{"formula": "GeSi5", "sg": "I-4m2", "xc": "AM05", "computed band gap [eV]": 0.51}
{"formula": "WPt", "sg": "Pmma", "xc": "SevenNet-l3i5 (machine-learned potential)", "remark": "without LO-TO splitting", "highest zone-center phonon frequency [cm-1]": 183}
{"formula": "HgCdS2", "sg": "P4/mmm", "xc": "PBE", "lowest optical phonon at the zone centre (negative if imaginary) [cm⁻¹]": 46.07}
{"formula": "CdSn3S4", "sg": "P4mm", "case": "at 6 GPa", "xc": "rev-vdW-DF2", "volume [Å³/atom]": 20.4}
{"formula": "VTaO4", "sg": "Cmc21", "xc": "BLYP", "net magnetic moment [μB/atom]": 0.33}
{"formula": "Nb2TiVO8", "sg": "C2/m", "case": "+1.5% shear strain between [010] and [001]", "xc": "PBEsol", "net magnetic moment [μB/atom]": 0.20}
{"formula": "In3GaP4", "sg": "Pmm2", "case": "+1.5% biaxial strain in the (001) plane", "xc": "PBE+D3(BJ)", "mean electron effective mass [m_e]": 0.06}
{"formula": "Pb2SiN2Cl2", "sg": "C2/m", "case": "at 6 GPa", "xc": "GLLB-SC", "computed smallest direct gap [eV]": 4.159}